DFT results

With r2SCAN + T-matrix and Boltzmann transport, we obtain for hydrogen incorporated on the oxygen sublattice in wurtzite beryllium oxide (defect charge -1, off-center H resembling an interstitial next to a vacancy, scattering by free carriers excluded, 1e20 defects per cm³) (remark: this method missed its lab check on dopants that give free carriers) a mean phonon-defect scattering rate at 3 THz (mass perturbation only) of 0.12 ns⁻¹, a mean phonon-defect scattering rate at 4 THz (mass perturbation only) of 0.36 ns⁻¹, a mean phonon-defect scattering rate at 6 THz (mass perturbation only) of 1.6 ns⁻¹, a mean phonon-defect scattering rate at 8 THz (mass perturbation only) of 4.3 ns⁻¹, a mean phonon-defect scattering rate at 12 THz (mass perturbation only) of 25 ns⁻¹ and a mean phonon-defect scattering rate at 16 THz (mass perturbation only) of 46 ns⁻¹. Calculations on magnesium incorporated on the indium sublattice in bixbyite indium oxide (In site with C2 symmetry, charge state +1, free-carrier scattering neglected, defect concentration 1 × 10²⁰ cm⁻³) with PBEsol (partly with r2SCAN force constants) + T-matrix and Boltzmann transport (remark: the same calculation in r2SCAN missed its lab check on dopants that give free carriers) yield a mean phonon-defect scattering rate at 0.5 THz (mass perturbation only) of 0.010 ns⁻¹, a mean phonon-defect scattering rate at 1 THz (mass perturbation only) of 0.15 ns⁻¹, a mean phonon-defect scattering rate at 1.5 THz (mass perturbation only) of 0.73 ns⁻¹, a mean phonon-defect scattering rate at 2 THz (mass perturbation only) of 2.1 ns⁻¹, a mean phonon-defect scattering rate at 3 THz (mass perturbation only) of 9.6 ns⁻¹ and a mean phonon-defect scattering rate at 4 THz (mass perturbation only) of 32 ns⁻¹. With PBEsol (partly with r2SCAN force constants) + T-matrix and Boltzmann transport, we obtain for C on N's site in beta-Si3N4 (P63/m) (2c (on the threefold axis) N site, neutral, 1 unpaired electron, 1e20 defects/cm³) (remark: the same calculation in r2SCAN missed its lab check; leaves out scattering by the defect's spin or reorientation; this method makes the pure crystal's conductivity far too high) a mean phonon-defect scattering rate at 2 THz (mass perturbation only) of 0.00077 ns⁻¹, a mean phonon-defect scattering rate at 3 THz (mass perturbation only) of 0.0047 ns⁻¹, a mean phonon-defect scattering rate at 4 THz (mass perturbation only) of 0.0097 ns⁻¹, a mean phonon-defect scattering rate at 6 THz (mass perturbation only) of 0.071 ns⁻¹, a mean phonon-defect scattering rate at 8 THz (mass perturbation only) of 0.39 ns⁻¹ and a mean phonon-defect scattering rate at 12 THz (mass perturbation only) of 3.9 ns⁻¹. Calculations on tantalum incorporated on the boron sublattice in c-boron nitride (charge +2, defect conc. 1E20 cm-3, w/o free-carrier scattering) with r2SCAN + T-matrix and Boltzmann transport (remark: this method missed its lab check on dopants that give free carriers) yield a mean phonon-defect scattering rate at 3 THz (mass perturbation only) of 8.9 ns⁻¹, a mean phonon-defect scattering rate at 4 THz (mass perturbation only) of 76 ns⁻¹, a mean phonon-defect scattering rate at 6 THz (mass perturbation only) of 590 ns⁻¹, a mean phonon-defect scattering rate at 8 THz (mass perturbation only) of 110 ns⁻¹, a mean phonon-defect scattering rate at 12 THz (mass perturbation only) of 55 ns⁻¹ and a mean phonon-defect scattering rate at 16 THz (mass perturbation only) of 54 ns⁻¹. Calculations on a substitutional nitrogen atom in diamond cubic silicon (1×10²⁰ cm⁻³ defects in the -1 charge state, N displaced from the lattice site on relaxation, without phonon–carrier scattering) with PBEsol (partly with r2SCAN force constants) + T-matrix and Boltzmann transport (remark: the same calculation in r2SCAN missed its lab check on dopants that give free carriers; from a small supercell, whose images affect the defect strongly; sensitive to a small gap between the defect's levels) yield a mean phonon-defect scattering rate at 1 THz (mass perturbation only) of 0.0080 ns⁻¹, a mean phonon-defect scattering rate at 1.5 THz (mass perturbation only) of 0.042 ns⁻¹, a mean phonon-defect scattering rate at 2 THz (mass perturbation only) of 0.14 ns⁻¹, a mean phonon-defect scattering rate at 3 THz (mass perturbation only) of 1.4 ns⁻¹, a mean phonon-defect scattering rate at 4 THz (mass perturbation only) of 7.8 ns⁻¹ and a mean phonon-defect scattering rate at 6 THz (mass perturbation only) of 22 ns⁻¹. With PBEsol (partly with r2SCAN force constants) + T-matrix and Boltzmann transport, we obtain for Ge on Zn's site in wurtzite ZnO (P63mc) (charge +2, no free-carrier scattering, 1e20 defects/cm³) (remark: the same calculation in r2SCAN missed its lab check on dopants that give free carriers; the longest shear waves are probably too slow) a mean phonon-defect scattering rate at 0.5 THz (mass perturbation only) of 0.00016 ns⁻¹ and a mean phonon-defect scattering rate at 1 THz (mass perturbation only) of 0.0025 ns⁻¹. With r2SCAN + T-matrix and Boltzmann transport, we obtain for Ir on C's site in 3C-SiC (F-43m) (charge +1, no free-carrier scattering, 1e20 defects/cm³) (remark: this method missed its lab check on dopants that give free carriers) a mean phonon-defect scattering rate at 2 THz (mass perturbation only) of 4.5 ns⁻¹, a mean phonon-defect scattering rate at 3 THz (mass perturbation only) of 61 ns⁻¹, a mean phonon-defect scattering rate at 4 THz (mass perturbation only) of 830 ns⁻¹, a mean phonon-defect scattering rate at 6 THz (mass perturbation only) of 130 ns⁻¹, a mean phonon-defect scattering rate at 8 THz (mass perturbation only) of 65 ns⁻¹ and a mean phonon-defect scattering rate at 12 THz (mass perturbation only) of 79 ns⁻¹. Calculations on Mn on C's site in C (Fd-3m) (charge -1, no free-carrier scattering, 1e20 defects/cm³) with PBEsol (partly with r2SCAN force constants) + T-matrix and Boltzmann transport (remark: the same calculation in r2SCAN missed its lab check on dopants that give free carriers; from a small supercell, whose images affect the defect strongly) yield a mean phonon-defect scattering rate at 4 THz (mass perturbation only) of 0.73 ns⁻¹, a mean phonon-defect scattering rate at 6 THz (mass perturbation only) of 5.4 ns⁻¹, a mean phonon-defect scattering rate at 8 THz (mass perturbation only) of 35 ns⁻¹, a mean phonon-defect scattering rate at 12 THz (mass perturbation only) of 330 ns⁻¹, a mean phonon-defect scattering rate at 16 THz (mass perturbation only) of 84 ns⁻¹ and a mean phonon-defect scattering rate at 24 THz (mass perturbation only) of 76 ns⁻¹. Calculations on aluminum incorporated on the gallium sublattice in beta-gallium oxide (#12) (1 × 10²⁰ charge-neutral defects per cm³ on tetrahedral gallium sites) with HSE06 (partly with r2SCAN force constants) + T-matrix and Boltzmann transport (remark: the same calculation in r2SCAN missed its lab check; the longest shear waves are probably too slow) yield a mean phonon-defect scattering rate at 1 THz (mass perturbation only) of 0.028 ns⁻¹. Calculations on Hf on Ge's site in diamond-cubic Ge (Fd-3m) (neutral, Hf relaxed off the site, like an interstitial beside a vacancy, 1e20 defects/cm³) with PBEsol (partly with r2SCAN force constants) + T-matrix and Boltzmann transport (remark: the same calculation in r2SCAN missed its lab check; rough, as its electronic state depends on the k-points; the host's gap nearly or wholly closes in this functional; rough, as an atom is too loosely held to be harmonic; sensitive to a small gap between the defect's levels) yield a mean phonon-defect scattering rate at 0.5 THz (mass perturbation only) of 0.032 ns⁻¹, a mean phonon-defect scattering rate at 1 THz (mass perturbation only) of 0.82 ns⁻¹, a mean phonon-defect scattering rate at 1.5 THz (mass perturbation only) of 19 ns⁻¹, a mean phonon-defect scattering rate at 2 THz (mass perturbation only) of 39 ns⁻¹, a mean phonon-defect scattering rate at 3 THz (mass perturbation only) of 18 ns⁻¹ and a mean phonon-defect scattering rate at 4 THz (mass perturbation only) of 12 ns⁻¹. With r2SCAN + T-matrix and Boltzmann transport, we obtain for germanium incorporated on the gallium sublattice in zincblende gallium antimonide (#216) (charge +1, defect conc. 1E20 cm-3, w/o free-carrier scattering) (remark: this method missed its lab check on dopants that give free carriers; the change in the bonds probably reaches beyond the atoms calculated) a mean phonon-defect scattering rate at 0.5 THz (mass perturbation only) of 3.4e-05 ns⁻¹, a mean phonon-defect scattering rate at 1 THz (mass perturbation only) of 0.00082 ns⁻¹, a mean phonon-defect scattering rate at 1.5 THz (mass perturbation only) of 0.014 ns⁻¹, a mean phonon-defect scattering rate at 2 THz (mass perturbation only) of 0.041 ns⁻¹ and a mean phonon-defect scattering rate at 3 THz (mass perturbation only) of 0.0045 ns⁻¹. With r2SCAN + T-matrix and Boltzmann transport, we obtain for niobium incorporated on the indium sublattice in zincblende indium phosphide (neutral defect with 2 unpaired electrons, concentration 1 × 10²⁰ cm⁻³) (remark: this method missed its lab check; leaves out scattering by the defect's spin or reorientation) a mean phonon-defect scattering rate at 0.5 THz (mass perturbation only) of 0.0019 ns⁻¹, a mean phonon-defect scattering rate at 1 THz (mass perturbation only) of 0.041 ns⁻¹, a mean phonon-defect scattering rate at 1.5 THz (mass perturbation only) of 0.42 ns⁻¹, a mean phonon-defect scattering rate at 2 THz (mass perturbation only) of 3.4 ns⁻¹ and a mean phonon-defect scattering rate at 3 THz (mass perturbation only) of 8.5 ns⁻¹.